DFT results

rev-vdW-DF2 predicts that an antiparallel bilayer of PtS2 in AbC AcB stacking (sites lettered from the bottom, anions in capitals, in an applied vertical field D/ε0, positive upward, atoms held fixed, steps are vacuum above minus below, without the applied field's own drop) (remark: not checked against measurements) has an electrostatic potential step at 2 V/nm of 1959.1 mV.